orthorhombic CuPdMg<sub>2</sub>Ge<sub>2</sub> (space group #72) | DFT-r2SCAN | color coordinate L* 76 | CIE a* 9 | b* coordinate in CIELAB colour space 26 | C* 28
Ag2GaAl3 (space group P63/mmc) | DFT-r2SCAN | color coordinate L* 93 | CIE a* -1 | b* coordinate in CIELAB colour space 2 | C* 2
hexagonal Ga<sub>3</sub>Ag<sub>3</sub>Mg<sub>10</sub> (space group #189) | DFT-r2SCAN | color coordinate L* 91 | CIE a* 1 | b* coordinate in CIELAB colour space -1 | C* 1
tetragonal AlSc<sub>2</sub>YO (space group #123) | DFT-r2SCAN | color coordinate L* 80 | CIE a* 0.00 | b* coordinate in CIELAB colour space 3 | C* 3
cubic AlAgPdZr (space group #216) | DFT-r2SCAN | color coordinate L* 71 | CIE a* -3 | b* coordinate in CIELAB colour space 7 | C* 8
monoclinic Au<sub>4</sub>Ca<sub>2</sub>Ba<sub>3</sub> (space group #12) | DFT-r2SCAN | color coordinate L* 82 | CIE a* -6 | b* coordinate in CIELAB colour space 32 | C* 33
tetragonal Pd<sub>3</sub>LaB (space group #99) | DFT-r2SCAN | color coordinate L* 76 | CIE a* 5 | b* coordinate in CIELAB colour space 2 | C* 5
Pu2C3-type Yb<sub>2</sub>C<sub>3</sub> | DFT-r2SCAN | color coordinate L* 77 | CIE a* 0.00 | b* coordinate in CIELAB colour space 3 | C* 3
cubic SnPr<sub>3</sub> (space group #221) | DFT-r2SCAN | color coordinate L* 81 | CIE a* 4 | b* coordinate in CIELAB colour space 7 | C* 8
ScHfCo2 (space group P4/mmm) | DFT-r2SCAN | color coordinate L* 73 | CIE a* -2 | b* coordinate in CIELAB colour space -4 | C* 5
Ba2MgAg4Al3 (space group P-4m2) | DFT-r2SCAN | color coordinate L* 85 | CIE a* 0.00 | b* coordinate in CIELAB colour space 4 | C* 4
Ca3IrGa3Ge2 (space group P-62m) | DFT-r2SCAN | color coordinate L* 78 | CIE a* -6 | b* coordinate in CIELAB colour space 2 | C* 6